Computed values

crystal, symmetry, method, theoretical band gap [eV]
Hf2ZrGeO8, P2/m, DFT-PBEsol, 2.58
PtSSe, P3m1, PBE0, 1.13